First-principles data

Calculations on the reaction O-H* + HfCp2Cl2 → O-Hf(C5H5)Cl2* + CpH (HfCp2Cl2 = dichlorobis(cyclopentadienyl)hafnium) on amorphous HfO$_2$ with 6.7 OH/nm² (in-plane cell area 1.19 nm²) with ωB97M-V//r2SCAN+rVV10 (remark: r2SCAN+rVV10 missed its lab check on barriers; one patch of a glass that a learned potential made) yield an energy barrier with respect to the adsorbed state of 0.85 eV and an apparent barrier (transition state vs. separated reactants) of -0.66 eV.

Calculations on the reaction Ge2H6(g) + H* → GeH3* + GeH4(g) (exchange with a surface group; the molecule's Ge atom gives one of its own H atoms to the leaving group, and takes the surface's) at a surface Ge atom next to Ge on H-covered Si(001)-2×1 (2.36 nm² cell) with ωB97M-V//r2SCAN+rVV10 with a CCSD(T) cluster correction (remark: not checked against measurements) yield an activation energy with respect to the adsorbed reactant of 1.82 eV, an apparent activation energy (TS relative to the separated reactants) of 1.34 eV, a reverse barrier from the adsorbed products of 1.94 eV and an overall reaction barrier, maximum energy rise from any state to a subsequent state, including product desorption of 1.82 eV.

Calculations on the reaction C5H9O2* + H* → tBuCOOH at a full inhibitor layer of pivalic acid (bound by tBuCOOH + OH* → C5H9O2* + H2O; 3.6 per nm²) on amorphous Al$_2$O$_3$ with 7.2 OH/nm² (in-plane cell area 1.11 nm²) with ωB97M-V//r2SCAN+rVV10 (remark: r2SCAN+rVV10 missed its lab check on layers' densities and losses; one patch of a glass that a learned potential made; the slab has a lower form) yield a ΔE‡ of 1.03 eV, a ΔE$_{rxn}$ to the adsorbed products of 0.51 eV, a reaction energy including product desorption of 1.71 eV and an energy required to desorb the gaseous product of 1.20 eV.

With optB88-vdW//r2SCAN+rVV10, we obtain for the reaction MoCl5 → MoCl4* + Cl* at a full inhibitor layer of aniline (bound by aniline + OH* → C6H6N* + H2O; 3.9 per nm²), less one molecule per cell, on amorphous Ta2O5 with 4.7 OH per nm² (1.27 nm² cell) (remark: not checked against measurements; an unconfirmed saddle; one patch of a glass that a learned potential made; the adsorbed precursor is ionized, so this holds only at about one per cell; the slab has a lower form) an energy barrier with respect to the adsorbed state of 0.71 eV.

Calculations on the reaction MoCl5 → MoCl4* + Cl* at a full inhibitor layer of p-toluidine (bound by toluidine → C7H8N* + ½ H2; 2.0 per nm²) on bare tungsten(110) (in-plane cell area 1.48 nm²) with rev-vdW-DF2//r2SCAN+rVV10 (remark: not checked against measurements; the adsorbed precursor is ionized, so this holds only at about one per cell; the inhibitors move aside, over an unknown barrier) yield an energy barrier with respect to the adsorbed state of 2.85 eV.

With r2SCAN+rVV10, we obtain for the reaction O-H* + Hf(NO3)4 → O-Hf(NO3)3* + HNO3 on Cu2O(100) with 5.6 bridging OH per nm² (a model of copper's native oxide) (1.43 nm² cell) (remark: this method missed its lab check on barriers) an energy barrier with respect to the adsorbed state of 0.55 eV and an apparent barrier (transition state vs. separated reactants) of -1.35 eV.

With RPBE//r2SCAN+rVV10, we obtain for the reaction O-H* + WF6 → O-WF5* + HF (first ligand exchange) on Ge(100)-(2×1), OH + H on every dimer, non-alternating (all OH on the same side of the dimer row) (in-plane supercell area 1.28 nm²) (remark: r2SCAN+rVV10 missed its lab check on barriers) an activation energy with respect to the adsorbed reactant of 0.66 eV, an apparent activation energy (TS relative to the separated reactants) of 1.06 eV, a reverse barrier from the adsorbed products of 1.35 eV and an overall reaction barrier, maximum energy rise from any state to a subsequent state, including product desorption of 1.06 eV.

With HSE06-D3(BJ)//r2SCAN+rVV10 with a ωB97M-V cluster correction, we obtain for the reaction O-SiHCl2* + NH2 → O-SiCl2* + NH3 (hydrogen abstraction by a radical; following O-H* + SiHCl3 → O-SiHCl2* + HCl; the grafted Si is bonded to one O of the surface) on (101)-oriented alpha-cristobalite SiO$_2$ with a silanol number of 4.9 OH/nm2 (all single silanols) (A$_{cell}$ = 1.63 nm²) (remark: not checked against measurements; depends by tenths of an eV on whether the radical is hydrogen-bonded; depends on whether the radical takes a hydrogen bond) a ΔE‡ relative to the adsorbed reactants of 0.23 eV, a ΔE‡ relative to separated reactants of 0.19 eV, a reverse barrier from the adsorbed products of 0.95 eV and an effective barrier with desorption included (largest climb from any state to a later one along the reaction path) of 0.23 eV.

Calculations on the reaction SiHCl3(g) → SiCl3* + H* (dissociative adsorption) at two neighbouring rebonded atoms at a step's foot (bare Si and bare Si) on otherwise H-terminated Si(001)-(2×1) with rebonded SB steps (in-plane supercell area 4.73 nm²) with HSE06-D3(BJ)//r2SCAN+rVV10 (remark: r2SCAN+rVV10 missed its lab check on barriers) yield an activation energy with respect to the adsorbed reactant of 0.03 eV, an apparent activation energy (TS relative to the separated reactants) of -0.51 eV, a reverse activation energy of 2.43 eV and an overall barrier height, largest energy difference between any state and a later, higher one of 0.03 eV.

Calculations on the reaction C4H10O3P* + H2O → BuPO3H2 + OH* at a full inhibitor layer of butylphosphonic acid (bound by BuPO3H2 + OH* → PC4H10O3* + H2O; 3.4 per nm²) on amorphous TiO$_2$ with 4.1 OH/nm² (in-plane cell area 1.46 nm²) with optB88-vdW//r2SCAN+rVV10 (remark: r2SCAN+rVV10 missed its lab check on layers' densities and losses; an unconfirmed saddle; one patch of a glass that a learned potential made; the products lie above the transition state; the saddle covers only an earlier part of the step; the saddle covers only part of the step; the top comes before the co-reactant splits) yield an energy barrier with respect to the adsorbed state of 0.77 eV and an apparent barrier (transition state vs. separated reactants) of 0.07 eV.

Calculations on the reaction SiH3CH3(g) → SiH2CH3* + H* (dissociative adsorption; SiH2CH3 goes to the Si atom and H to the Ga atom) at the two atoms of one dimer (bare Si and bare Ga) on adsorbate-free Si(001)-(2×1) (in-plane supercell area 2.36 nm²) with rev-vdW-DF2//r2SCAN+rVV10 (remark: r2SCAN+rVV10 missed its lab check on barriers; a lower path may exist) yield an activation energy with respect to the adsorbed reactant of 0.72 eV, an apparent activation energy (TS relative to the separated reactants) of 0.24 eV, a reverse activation energy of 1.47 eV and an overall barrier height, largest energy difference between any state and a later, higher one of 0.72 eV.

Calculations on the reaction [C6H6N]* + Mo(NtBu)2(NMe2)2 → NMe2* + [C6H6N]Mo(NtBu)2(NMe2) (Mo(NtBu)2(NMe2)2 = bis(tert-butylimido)bis(dimethylamido)molybdenum) at a full inhibitor layer of aniline (bound by aniline → C6H6N* + ½ H2; 4.5 per nm²) on TiN (100), bare (in-plane cell area 1.78 nm²) with r2SCAN+rVV10 (remark: not checked against measurements; from a constrained structure, not a true saddle; its electronic state is in doubt) yield an energy barrier with respect to the adsorbed state of 5.80 eV.

Calculations on the reaction Zn-O + H2O → Zn-OH + H-O of one molecule with one Zn-O bond in non-crystalline InGaZnO$_4$ (attack on Zn with 4 O ligands, at one bond of length 1.97 Å selected for a low TS, leaving O attached to 2 Zn and 2 In at 84°, 113° and 166° relative to the bond) with r2SCAN on r2SCAN+rVV10 geometries (remark: barely checked against measurements; a learned potential made the glass; other bonds change too; probably about 0.2 eV too low, to judge by coupled cluster on molecules; the search is unsure in glasses with a metal; includes the molecule's move from another atom, where it may react more easily; the attacked bond doesn't fully break) yield an energy barrier relative to the most stable pre-reaction complex at the bond of 0.28 eV.

Calculations on the reaction Al(iBu)3 → C12H26Al* + H* (by C-H scission; Al(iBu)3 = triisobutylaluminium) on bare ruthenium(0001) (in-plane cell area 1.57 nm²) with optB88-vdW//r2SCAN+rVV10 (remark: r2SCAN+rVV10 missed its lab check on barriers; a lower path may exist) yield an energy barrier with respect to the adsorbed state of 0.54 eV and an apparent barrier (transition state vs. separated reactants) of -2.07 eV.

Calculations on the reaction SiCl2(g) + CH3* → CH2(SiHCl2)* (insertion in a surface bond) at a surface C atom at a step's edge on otherwise hydrogen-terminated 4H-SiC(0001) surface with steps one bilayer high (H* on an C next to the site, 2.62 nm² cell) with ωB97M-V//r2SCAN+rVV10 (remark: not checked against measurements) yield an activation energy with respect to the adsorbed reactant of 2.39 eV, an apparent activation energy (TS relative to the separated reactants) of 1.97 eV, a reverse activation energy of 3.43 eV and an overall barrier height, largest energy difference between any state and a later, higher one of 2.39 eV.

With r2SCAN+rVV10, we obtain for the reaction O-H* + HfCl4 → O-HfCl3* + HCl on hydroxylated monoclinic ZrO$_2$ (-111) surface with a bridging OH density of 4.5 nm⁻² (in-plane cell area 1.33 nm²) (remark: this method missed its lab check on barriers; a higher saddle may lie on the way; an unconfirmed saddle; includes a rearrangement of the surface; the saddle covers only part of the step; the saddle may be that of another motion) an energy barrier with respect to the adsorbed state of 1.10 eV.

With r2SCAN+rVV10, we obtain for the ligand transfer F* + Si(CH3)4 → CH3* + SiF(CH3)3, which hands CH3 to a top Ga atom (originally bonded to 5 F) on 5-coordinated surface site of GaF$_3$ (01-12) (2.01 nm² slab cell) (remark: this method missed its lab check on barriers) a reaction barrier with respect to the adsorbed reactant of 0.76 eV, an energy of the transition state relative to the isolated reactants of -0.34 eV, a reverse barrier from the adsorbed products of 1.28 eV and an overall activation energy with desorption included, taken as the largest climb from any state to a later one of 1.55 eV.

With r2SCAN+rVV10, we obtain for the reaction N-H* + Hf(OiPr)4 → N-Hf(OiPr)3* + iPrOH (Hf(OiPr)4 = tetraisopropoxohafnium) at a full inhibitor layer of acetylacetone (enol) (bound by Hacac + NH2* → C5H7O2* + NH3; 3.4 per nm²), less one molecule per cell, on amorphous Si$_3$N$_4$ with 4.3×10¹⁴ cm⁻² NH$_2$ and 4.3×10¹⁴ cm⁻² NH (in-plane cell area 1.16 nm²) (remark: not checked against measurements; crowded by its periodic images; from a constrained structure, not a true saddle; its edge-sharing tetrahedra may be unusually reactive; one patch of a glass that a learned potential made; the slab has a lower form) an energy barrier with respect to the adsorbed state of 2.72 eV.

With optB88-vdW//r2SCAN+rVV10, we obtain for the reaction Si(nPr)Cl3 → Si(nPr)Cl2* + Cl* (Si(nPr)Cl3 = trichloro(propyl)silane) on bare copper(111) (in-plane cell area 0.88 nm²) (remark: r2SCAN+rVV10 missed its lab check on barriers) an energy barrier with respect to the adsorbed state of 0.97 eV and an apparent barrier (transition state vs. separated reactants) of 0.23 eV.

With RPBE//r2SCAN+rVV10, we obtain for the reaction P (adatom) + Si (top layer) → P (top layer) + Si (adatom) (an adatom's exchange into the top layer) on clean Si$_{0.75}$Ge$_{0.25}$(001)-(2×1) surface, pseudomorphically strained to Si (−1.0% strain) (in-plane supercell area 2.36 nm²) (remark: not checked against measurements; one random arrangement of the alloy) an E$_{act}$ of 1.00 eV, a reverse activation energy of 0.89 eV and an overall barrier height, largest energy difference between any state and a later, higher one of 1.06 eV.

With RPBE//r2SCAN+rVV10, we obtain for the etch step *Sr + *OH + HF(g) + H2O(g) → *Sr-F + H2O(g) + H2O(g) (HF turning OH into H2O, with H2O as the proton's relay, with its F going to Sr) on hydroxylated tetragonal SrTiO3(001), SrO-ended, with 3.3 OH that bridge two Sr and 3.3 lattice OH per nm² (1.21 nm² slab cell) (remark: not checked against measurements; a higher saddle may lie on the way; the saddle covers only a later part of the step; the saddle may be that of another motion; the surface is metastable, as it has a lower form) a forward activation energy, relative to the initial state (IS) of 0.04 eV, an energy of the transition state relative to the isolated reactants of -1.50 eV and an overall activation energy with desorption included, taken as the largest climb from any state to a later one of 0.71 eV.

With ωB97M-V//r2SCAN+rVV10, we obtain for the ligand transfer F* + TiCl4 → Cl* + TiFCl3, which hands Cl to the added Al atom (originally bonded to 5 F) on α-AlF$_3$(01-12) with one extra AlF$_3$ formula unit (1.92 nm² slab cell) (remark: r2SCAN+rVV10 missed its lab check on barriers; a higher saddle may lie on the way; a lower path may exist; the barrier may be largely the molecule's release from another site) a reaction barrier with respect to the adsorbed reactant of 1.72 eV, an energy of the transition state relative to the isolated reactants of 0.12 eV, a reverse barrier from the adsorbed products of 1.79 eV and an overall activation energy with desorption included, taken as the largest climb from any state to a later one of 1.72 eV.

With HSE06-D3(BJ)//r2SCAN+rVV10, we obtain for the reaction SiH3CH3(g) → SiH2CH3* + H* (dissociative adsorption) at the two atoms of one dimer (bare Si and bare Si) on clean Si0.25Ge0.75(001)-2×1 (2.51 nm² cell) (remark: r2SCAN+rVV10 missed its lab check on barriers; one random arrangement of the alloy) an activation energy with respect to the adsorbed reactant of 0.33 eV, an apparent activation energy (TS relative to the separated reactants) of -0.32 eV, a reverse activation energy of 2.02 eV and an overall barrier height, largest energy difference between any state and a later, higher one of 0.33 eV.

Calculations on the ligand transfer F* + Si(CH3)4 → CH3* + SiF(CH3)3, which hands CH3 to a top Al atom (originally bonded to 4 F and 2 O) on non-crystalline AlOF (1.39 nm² slab cell) with r2SCAN+rVV10 (remark: this method missed its lab check on barriers; one site of one small amorphous model; the starting site has a lower form) yield a reaction barrier with respect to the adsorbed reactant of 2.04 eV, an energy of the transition state relative to the isolated reactants of 1.42 eV, a reverse barrier from the adsorbed products of 1.01 eV and an overall activation energy with desorption included, taken as the largest climb from any state to a later one of 2.04 eV.

With ωB97M-V//r2SCAN+rVV10, we obtain for the reaction Hf(NO3)4 → Hf(NO3)3* + NO3* on amorphous WO3 with 4.1 OH per nm² (a model of tungsten's native oxide) (1.46 nm² cell) (remark: r2SCAN+rVV10 missed its lab check on barriers; one patch of a glass that a learned potential made; the saddle covers only part of the step) an energy barrier with respect to the adsorbed state of 0.66 eV and an apparent barrier (transition state vs. separated reactants) of -0.79 eV.

Calculations on the reaction N2H4(g) → N2H3* + H* (dissociative adsorption; N2H3 goes to the Al atom and H to the N atom) at two bonded surface atoms (bare Al and bare N) on AlN(10-10) clean surface (in-plane supercell area 1.23 nm²) with HSE06-D3(BJ)//r2SCAN+rVV10 (remark: r2SCAN+rVV10 missed its lab check on barriers) yield an activation energy with respect to the adsorbed reactant of 0.50 eV, an apparent activation energy (TS relative to the separated reactants) of -2.19 eV and a reverse activation energy of 1.54 eV.

With HSE06-D3(BJ)//r2SCAN+rVV10, we obtain for the reaction SiMe3(NMe2) → SiMe3* + NMe2* (dissociative adsorption) on bare bixbyite In2O3(111) (in-plane supercell area 1.78 nm²) (remark: r2SCAN+rVV10 missed its lab check on barriers) an activation energy with respect to the adsorbed reactant of 0.61 eV, an apparent activation energy (TS relative to the separated reactants) of -0.83 eV, a reverse activation energy of 1.33 eV and an overall barrier height, largest energy difference between any state and a later, higher one of 0.61 eV.

With rev-vdW-DF2//r2SCAN+rVV10, we obtain for the etch step *Ga + *OH + HI(g) → *Ga-I + H2O(g) (HI turning OH into H2O) on GaAs(110), with one OH on each top Ga and one H on each top As (1.35 nm² slab cell) (remark: not checked against measurements; a higher saddle may lie on the way; the saddle covers only a later part of the step; the surface is metastable, as it has a lower form) a forward activation energy, relative to the initial state (IS) of 0.10 eV, an energy of the transition state relative to the isolated reactants of -0.92 eV and an overall activation energy with desorption included, taken as the largest climb from any state to a later one of 0.48 eV.